When Ga4GeLa3 (I4/mcm, #140) is calculated with r2SCAN, the ⟨V_Bader⟩(La) is 23.9 Å3, the ⟨V_Bader⟩(Ga) is 24.3 Å3 and the ⟨V_Bader⟩(Ge) is 30.0 Å3.

We ran HSE06 on CdGa4MnS8 (P-4, #81) and found that its theoretical direct gap E_g^dir is 3.36 eV.